Q: What does HSE06 give for a La–vacancy defect pair (La_Zr–v_O) in monoclinic zirconium(IV) oxide (No. 14) (charge +2, spin 1/2, on the O site with 3 Zr at a mean 2.09 Å, about C1 symmetry, nucleus: Zr with 7 O at 2.04 to 2.62 Å, 2.62 Å from the atom with the most spin)?
A: The ⁹¹Zr quadrupole coupling constant C_Q is -54.4 MHz, the quadrupolar asymmetry parameter η_Q is 0.64, the local spin population from Voronoi analysis is -0.004 electrons and the integrated d spin density inside the atomic PAW sphere is -0.002 electrons.